Compound & Space group & System & Functional & Remark & Result \\
\hline
zinc-blende GaAs & F-43m & interstitial N, charge 0, C2v symmetry, local vibrational mode: the 3rd highest of 3, mostly of atoms other than the defect's N & PBEsol at r²SCAN's lattice & may lie within the host's longitudinal optical band & harmonic mode frequency ω (64-site supercell, Brillouin zone sampled at one point) 283 cm⁻¹ \\
hydroxylated α-cristobalite SiO2(101) (single silanols, 4.9 OH/nm²) & - & band of the umbrella of CH3 bonded to N (6 modes per cell) at the reacting site after the step O-H* + HfCp(NMe2)3 → O-Hf(NMe2)3* + CpH, cell area 1.6 nm² & rev-vdW-DF2 & such values missed their lab check in r2SCAN+rVV10; the product may have lower forms & intensity-weighted harmonic frequency ΣI_iω_i/ΣI_i 1398 cm⁻¹ \\
H-terminated Si(100)-(2×1) (one H per dimer atom) & - & band of the C-C stretch of CH bonded to two C and Hf (mixed with the bend of CH bonded to two C and Hf; C-C stretch of CH3 bonded to C; the highest in wavenumber of 3 such; 2 modes per cell) at the reacting site after the step Si-H* + Hf(MeCp)2Me(OMe) → Si-Hf(MeCp)2(OMe)* + CH4, cell area 1.2 nm² & PBEsol & the product may have lower forms & intensity-weighted harmonic frequency ΣI_iω_i/ΣI_i 1496 cm⁻¹ \\
β-Si3N4(0001) with 6.0 NH2/nm² and 6.0 NH/nm² & - & band of the symmetric N-H stretch of weakly hydrogen-bonded NH2 bonded to Si (4 modes per cell) at the reacting site before the step N-H* + HfCl4 → N-HfCl3* + HCl, cell area 1.5 nm² & PBEsol & such values missed their lab check in r2SCAN+rVV10 & intensity-weighted harmonic frequency ΣI_iω_i/ΣI_i 3367 cm⁻¹ \\
Ir(111) + 1/4 ML O (fcc hollows, 2×2) & - & band of the skeletal bend at C bonded to three C and Ru (the 2nd highest in wavenumber of 4 such; one mode per cell) at the reacting site after the step Ru(EtCp)2 → C14H17Ru* + H* (Ru(EtCp)2 dissociates at a C-H bond of an ethyl's CH3), cell area 1.0 nm² & r²SCAN+rVV10 & such values missed their lab check in r2SCAN+rVV10; the product may have lower forms & vibrational frequency in the harmonic approximation 656 cm⁻¹ \\
aminated monoclinic HfO2(001), with 3.8 bridging NH2 and 3.8 bridging OH per nm² & - & band of the bend of OH bonded to two Hf (the highest in wavenumber of 3 such; one mode per cell) at the reacting site after the step N-H* + HfCl4 → N-HfCl3* + HCl, 1.1 nm² cell & rev-vdW-DF2 & such values missed their lab check in r2SCAN+rVV10; the product may have lower forms & vibrational frequency in the harmonic approximation 1251 cm⁻¹ \\
Hf1 O4 Zr1 & Pc & silicon incorporated on the hafnium sublattice complexed with silicon incorporated on the hafnium sublattice, polar orthorhombic phase, Hf and Zr in alternate (001) planes, charge 0, C1 symmetry, local vibrational mode: the 3rd highest of 3 found about its light atoms, mostly of atoms other than the defect's Si and Si & HSE06 at r²SCAN's lattice & its lab check passed, but had no case like this; may lie within the host's longitudinal optical band & harmonic mode frequency ω (96-site supercell, Brillouin zone sampled at one point) 808 cm⁻¹ \\
bare Cu(100) & - & band of the antisymmetric Si-C stretch of CH3 bonded to Si (mixed with the rock of CH3 bonded to Si; 2 modes per cell) at the reacting site after the step SiMe3(NMe2) → SiMe3* + NMe2*, 1.0 nm² cell & PBEsol & such values missed their lab check in r2SCAN+rVV10; the product may have lower forms & intensity-weighted harmonic frequency ΣI_iω_i/ΣI_i 645 cm⁻¹ \\
clean Mo(110) surface & - & band of the symmetric Mo-N stretch of NH2 bonded to two Mo (2 modes per cell) at the reacting site after the step N2H4 → NH2* + NH2* (N2H4 dissociates at its N-N bond), cell area 1.1 nm² & r²SCAN+rVV10 & such values missed their lab check in r2SCAN+rVV10; the product may have lower forms & intensity-weighted harmonic frequency ΣI_iω_i/ΣI_i 512 cm⁻¹; harmonic band position after H → D exchange 481 cm⁻¹ \\
hydroxylated α-Al2O3(0001) slab bearing 15.3 bridging OH per square nanometer of surface & - & band of the umbrella of CH3 bonded to C (one mode per cell) at the reacting site after the step O-H* + Si(nPr)Cl3 → O-Si(nPr)Cl2* + HCl, cell area 1.4 nm² & PBEsol & such values missed their lab check in r2SCAN+rVV10; the product may have lower forms & vibrational frequency in the harmonic approximation 1334 cm⁻¹ \\
hexagonal La2O3 & P-3m1 & hydrogen at an interstitial site complexed with germanium incorporated on the lanthanum sublattice, charge +2, C1 symmetry, further mode above the host's phonon bands: the 3rd highest of 4, largest on an O with 1 Ge, 1 H, 3 La and 7 O as neighbours & r2SCAN & - & vibrational frequency in the harmonic approximation 663 cm⁻¹ \\
bare Rh(111) & - & band of the umbrella of CH3 bonded to O (one mode per cell) at the reacting site before the step OMe* + H* → MeOH (earlier: MeOH dissociates at a bond to H), 1.0 nm² cell & PBEsol & such values missed their lab check in r2SCAN+rVV10 & vibrational frequency in the harmonic approximation 1374 cm⁻¹ \\
AlN(10-10) passivated with one NH2 group on every outermost Al and one H atom on every outermost N & - & band of the Al-N stretch of NH2 bonded to Al (one mode per cell), cell area 0.9 nm² & rev-vdW-DF2 & - & vibrational frequency in the harmonic approximation 746 cm⁻¹ \\
amorphous InGaZnO4 with 6.9 OH per nm² & - & band of the Ga-O stretch of O bonded to Ga and Si (mixed with the Si-O stretch of O bonded to Ga and Si; one mode per cell) at the reacting site after the step O-H* + SiH3(NiPr2) → O-SiH3* + HNiPr2, 1.2 nm² cell & PBEsol & such values missed their lab check in r2SCAN+rVV10; one small patch, and a learned potential made the glass; the product may have lower forms & vibrational frequency in the harmonic approximation 504 cm⁻¹ \\
zinc blende InP & - & phosphorus-on-indium antisite complexed with a phosphorus-on-indium antisite, charge 0, C1 symmetry, local vibrational mode: the 2nd highest of 15 found about its light atoms & PBEsol at r²SCAN's lattice & further local modes may be missing & harmonic mode frequency ω (64-site supercell, Brillouin zone sampled at one point) 377 cm⁻¹ \\
Ru(0001) surface with a (2×2) overlayer of O in hcp hollows at 0.25 ML coverage & - & band of the rock of CH3 bonded to Pt (mixed with the bend of CH bonded to two C and Pt; 5 modes per cell) at the reacting site after the step Pt(MeCp)Me3 → Pt(MeCp)Me2* + Me*, cell area 1.0 nm² & rev-vdW-DF2 & such values missed their lab check in r2SCAN+rVV10; the product may have lower forms & intensity-weighted harmonic frequency ΣI_iω_i/ΣI_i 804 cm⁻¹ \\
H-terminated Ge(100)-(2×1) (one H per dimer atom) & - & band of the antisymmetric Hf-N stretch of N bonded to two C and Hf (mixed with the rock of CH3 bonded to N; symmetric N-C stretch of CH3 bonded to N; 2 modes per cell) at the reacting site after the step Ge-H* + Hf(NMe2)4 → Ge-Hf(NMe2)3* + HNMe2, cell area 1.3 nm² & rev-vdW-DF2 & the product may have lower forms & intensity-weighted harmonic frequency ΣI_iω_i/ΣI_i 532 cm⁻¹ \\
wurtzite GaN & - & native nitrogen interstitial complexed with boron incorporated on the gallium sublattice, charge -1, Cs symmetry, local vibrational mode: the 6th highest of 10, in a phonon gap & r2SCAN & its lab check passed, but had no case like this & vibrational frequency in the harmonic approximation 505 cm⁻¹; harmonic LVM frequency for ¹⁰B instead of ¹¹B at the defect B site 508 cm⁻¹; localised-mode wavenumber in the harmonic approximation for ¹⁵N rather than ¹⁴N on the defect's N site 501 cm⁻¹ \\
Si0.5Ge0.5(100) dimer row with OH on Si and H on Ge in every dimer, alternating side to side & - & band of the O-H stretch of hydrogen-bonded OH bonded to Si (2 modes per cell) at the reacting site after the step O-H* + MoO2Cl2 → O-MoO2Cl* + HCl, cell area 1.2 nm² & r²SCAN+rVV10 & one random arrangement of the alloy; the product may have lower forms & intensity-weighted harmonic frequency ΣI_iω_i/ΣI_i 3683 cm⁻¹; harmonic band position after H → D exchange 2683 cm⁻¹ \\
4H-SiC & - & magnesium incorporated on the silicon sublattice complexed with a carbon-on-silicon antisite, 4H polytype, charge +1, Cs symmetry, local vibrational mode: the 2nd highest of 4 & r2SCAN & the ground state's spin is unsure; may lie within the host's longitudinal optical band & vibrational frequency in the harmonic approximation 975 cm⁻¹ \\
bixbyite In2O3 & Ia-3 & C on O's site next to Ga on In's site, charge +4, C1 symmetry, local vibrational mode: the 3rd highest of 3 found about its light atoms, mainly a stretch of Ga-C & RPBE at r²SCAN's lattice & its lab check passed, but had no case like this; the defect has a further local mode, which wasn't calculated & vibrational frequency in the harmonic approximation 785 cm⁻¹ \\
H2S-covered zinc-blende ZnS(110) (one molecule per topmost Zn, degree of dissociation into SH and H equal to 1/3) & - & band of the wag of SH2 bonded to Zn (mixed with the rock of SH2 bonded to Zn; the higher in wavenumber of 2 such; one mode per cell) at the reacting site after the step S-H* + HfCl4 → S-HfCl3* + HCl, cell area 1.2 nm² & PBEsol & the product may have lower forms & vibrational frequency in the harmonic approximation 569 cm⁻¹ \\
cubic Y2O3 & Ia-3 & interstitial O next to interstitial O, charge -2, C1 symmetry, local vibrational mode: the 2nd highest of 4 & r2SCAN & its lab check passed, but had no case like this; may lie within the host's longitudinal optical band & vibrational frequency in the harmonic approximation 646 cm⁻¹; harmonic vibrational wavenumber after ¹⁶O → ¹⁸O substitution of both defect O atoms 640 cm⁻¹; harmonic vibrational frequency with one ¹⁶O atom 2.59 Å from the defect's O replaced by ¹⁸O 637 cm⁻¹ \\
cuprite (Cu2O) & - & hydrogen at an interstitial site, charge 0, D2d symmetry, local vibrational mode: the highest of 2 found about its light atoms & RPBE at r²SCAN's lattice & - & vibrational frequency in the harmonic approximation 1045 cm⁻¹ \\